Simulation summary

Zr4Te3S (Pm, no. 6) by PBEsol (remark: doubtful: the cell and its end members may not have kept one structure) => energy relative to the composition-weighted average of ZrTe and ZrS in their Pnma forms 82.01 meV per atom
Zr2TeS (Pmc21) by r2SCAN+SOC (remark: doubtful: the cell and its end members may not have kept one structure) => energy relative to the composition-weighted average of ZrTe and ZrS in their Pnma forms 120.3 meV per atom